Simulation summary

Crystal, Symmetry, Theory, Result
AgMnF4, P21/c, r²SCAN+U, calculated minimum direct band gap 1.37 eV
trigonal Rb-Pd-Pt compound Rb₆Pd₂Pt, #164, PBE, net spin moment 0.0 μB per atom